We ran DD-r2SCAN on the (C(Si)–As(Si)) defect complex in diamond cubic Si (most stable configuration of each charge state) and found that its lowest principal value of the elastic dipole tensor for q = -1, EF = E_VBM (positive = expansive) is -17.0 eV, its middle eigenvalue of the elastic dipole tensor, charge state -1, EF at the valence band maximum (positive for lattice expansion) is -17.0 eV and its largest elastic dipole eigenvalue at charge -1, Fermi energy at the valence-band maximum (positive if the lattice expands) is 4.0 eV.